Calculated properties

DFT (PBE) gives TaZr2C3 [I4/mmm, No. 139] a DOS within ~0.2 eV of E_F of 0.242 states/eV per atom, a direction-averaged Drude plasma frequency of 5.279 eV, a ħω_p,ab of 5.236 eV, an intraband plasma energy for polarisation parallel to the c axis of 5.366 eV, a ρ_0λ averaged over transport directions of 13.22 10⁻¹⁶ Ω m² and a ρλ figure of merit for basal-plane transport of 13.44 10⁻¹⁶ Ω m².
SevenNet-0 (machine-learned potential) predicts that RuCu9Al2 [P-3m1] (at 10 GPa) has a volume per atom of 11.7 Å³ per atom.